Calculated properties

low-density a-InGaZnO<sub>4</sub> (ρ = 5.53 g/cm³), Zn atom (bonded to 5 O; to 4 O without the defect; 3.63 Å from the defect) at interstitial H (charge -1; as H on metal; nearest metals Zn at 1.7 Å, In at 1.9 Å, Ga at 3.1 Å, Ga at 3.4 Å and Zn at 3.4 Å) / HSE06 on r2SCAN geometries (remark: such values missed their lab check; a learned potential made the glass; usually not the lowest form at this charge) / quadrupole coupling C_Q of ⁶⁷Zn: -26.4 MHz
amorphous ternary oxide containing indium and zinc in a mole ratio of 1 to 2, Zn atom (bonded to 4 O; 3.87 Å from the defect) at an O vacancy holding two H (charge +2; as one H on metal and a hydroxyl; the missing O was bonded to 2 In and 2 Zn; nearest metals Zn at 1.9 Å, In at 2.0 Å, In at 2.3 Å, Zn at 3.0 Å and Zn at 3.5 Å) / DFT (r2SCAN) (remark: such values missed their lab check; a learned potential made the glass) / quadrupole coupling C_Q of ⁶⁷Zn: -6.9 MHz / field-gradient asymmetry η: 0.81
amorphous oxide with a metal composition of In:Ga:Zn = 5:1:6, Zn atom (bonded to 4 O at 1.91 to 2.05 Å), defect-free, quenched sample 3 / r2SCAN with semicore states (remark: such values missed their lab check; a learned potential made the glass) / quadrupole coupling C_Q of ⁶⁷Zn: -20.4 MHz
amorphous oxide with a metal composition of In:Ga:Zn = 1:3:6, Zn atom (bonded to 4 O; 3.70 Å from the defect) at an O vacancy (charge +2; the missing O was bonded to 1 Ga and 2 Zn; nearest metals Zn at 1.9 Å, Ga at 2.4 Å, Zn at 2.5 Å, Ga at 2.8 Å and Zn at 3.6 Å) / HSE06 on r2SCAN geometries (remark: such values missed their lab check; a learned potential made the glass) / quadrupole coupling C_Q of ⁶⁷Zn: 33.0 MHz
amorphous oxide with a metal composition of In:Ga:Zn = 2:1:3, Zn atom (neighbours O at 1.91, 1.95 and 2.09 Å; H at 1.67 Å; nearest metal Zn at 2.91 Å; 1.67 Å from the defect) at interstitial H (charge -1; as H on metal; nearest metals Zn at 1.7 Å, In at 2.0 Å, Zn at 3.0 Å, In at 3.0 Å and Zn at 3.5 Å) / HSE06 on r2SCAN geometries (remark: such values missed their lab check; a learned potential made the glass; usually not the lowest form at this charge) / quadrupole coupling C_Q of ⁶⁷Zn: -20.4 MHz / field-gradient asymmetry η: 0.44
amorphous oxide with a metal composition of In:Ga:Zn = 3:1:2, Zn atom (bonded to 5 O; 3.50 Å from the defect) at an O vacancy holding one H (charge +1; as H on metal; the missing O was bonded to 2 In and 1 Ga; nearest metals In at 2.0 Å, In at 2.4 Å, Ga at 2.4 Å, Ga at 3.2 Å and Zn at 3.5 Å) / DFT (r2SCAN) (remark: such values missed their lab check; a learned potential made the glass) / quadrupole coupling C_Q of ⁶⁷Zn: 21.2 MHz / field-gradient asymmetry η: 0.73
amorphous ternary oxide containing gallium and zinc in a mole ratio of 1 to 5, Zn atom (bonded to 5 O at 1.92 to 2.30 Å), defect-free, quenched sample 1 / DFT (r2SCAN) (remark: such values missed their lab check; a learned potential made the glass) / quadrupole coupling C_Q of ⁶⁷Zn: -18.2 MHz / field-gradient asymmetry η: 0.75
amorphous ternary oxide containing indium and zinc in a mole ratio of 1 to 5, Zn atom (bonded to 5 O; 2.63 Å from the defect) at interstitial H (charge -1; as a hydroxyl; nearest metals Zn at 2.4 Å, Zn at 2.5 Å, Zn at 2.5 Å, Zn at 2.5 Å and Zn at 2.6 Å) / DFT (r2SCAN) (remark: such values missed their lab check; a learned potential made the glass; it may ionize in a larger cell; metals trap two of the electrons, and in HSE06 such forms are almost never as stable as charge +1) / quadrupole coupling C_Q of ⁶⁷Zn: 13.8 MHz / field-gradient asymmetry η: 0.65
amorphous ternary oxide containing indium and zinc in a mole ratio of 1 to 3, Zn atom (bonded to 4 O; 3.35 Å from the defect) (the higher in coupling of 2 such) at an O vacancy holding one H (charge +1; as H on metal; the missing O was bonded to 4 Zn; nearest metals Zn at 1.7 Å, Zn at 2.0 Å, Zn at 2.4 Å, Zn at 2.6 Å and Zn at 3.4 Å) / HSE06 on r2SCAN geometries (remark: such values missed their lab check; a learned potential made the glass; includes a lasting rearrangement of the glass) / quadrupole coupling C_Q of ⁶⁷Zn: 19.2 MHz
amorphous oxide with a metal composition of In:Ga:Zn = 1:1:4, Zn atom (bonded to 5 O; 3.31 Å from the defect) at interstitial H (charge -1; as a hydroxyl; nearest metals Zn at 2.3 Å, In at 2.6 Å, Ga at 2.7 Å, In at 2.8 Å and Ga at 2.8 Å) / HSE06 on r2SCAN geometries (remark: such values missed their lab check; a learned potential made the glass; it may ionize in a larger cell; metals trap two of the electrons, and in HSE06 such forms are almost never as stable as charge +1) / quadrupole coupling C_Q of ⁶⁷Zn: -17.2 MHz
amorphous oxide with a metal composition of In:Ga:Zn = 1:1:2, Zn atom (bonded to 4 O; 2.68 Å from the defect) at an O vacancy holding two H (charge +2; as one H on metal and a hydroxyl; the missing O was bonded to 2 In and 2 Zn; nearest metals Zn at 1.8 Å, In at 2.1 Å, In at 2.4 Å, Zn at 3.0 Å and Ga at 3.4 Å) / DFT (r2SCAN) (remark: such values missed their lab check; a learned potential made the glass) / quadrupole coupling C_Q of ⁶⁷Zn: 20.5 MHz / field-gradient asymmetry η: 0.63
amorphous ternary oxide containing gallium and zinc in a mole ratio of 1 to 1, Zn atom (with a share of the trapped electrons; neighbours O at 1.99, 2.02 and 2.29 Å; nearest metal Ga at 2.51 Å; 1.57 Å from the defect) at an O vacancy (charge 0; the missing O was bonded to 2 Ga and 1 Zn; nearest metals Zn at 1.6 Å, Ga at 1.6 Å, Ga at 2.7 Å, Zn at 3.7 Å and Ga at 3.7 Å) / LAK on r2SCAN geometries (remark: such values missed their lab check; a learned potential made the glass) / quadrupole coupling C_Q of ⁶⁷Zn: 20.5 MHz / field-gradient asymmetry η: 0.63
amorphous oxide with a metal composition of In:Ga:Zn = 2:1:1, Zn atom (with a share of the trapped electrons; neighbours O at 2.02, 2.10 and 2.18 Å; nearest metal Zn at 2.57 Å; 1.58 Å from the defect) at an O vacancy (charge 0; the missing O was bonded to 2 In and 2 Zn; nearest metals Zn at 1.6 Å, Zn at 1.9 Å, In at 2.1 Å, In at 2.5 Å and Ga at 3.4 Å) / LAK on r2SCAN geometries (remark: such values missed their lab check; a learned potential made the glass) / quadrupole coupling C_Q of ⁶⁷Zn: -15.8 MHz / field-gradient asymmetry η: 0.26